Crystal, Case, Functional, Remark, out-of-plane polar cation–anion displacement in cation layer 13 [Å], out-of-plane polar cation–anion displacement in cation layer 14 [Å], out-of-plane polar cation–anion displacement in cation layer 15 [Å], out-of-plane polar cation–anion displacement in cation layer 16 [Å]
a shorted capacitor of tetragonal (P4mm) PbZr0.5Ti0.5O3 (001) between Pt(001) electrodes, "16 cation planes thick, ending in (Zr,Ti)O2 below and PbO above, ordered alloy, fcc Pt strained to fit the film, abrupt single-domain model, polarized away from the top interface, planes counted from the interface that the polarization points away from", r²SCAN+rVV10, not checked against measurements, 0.42, 0.33, 0.36, 0.42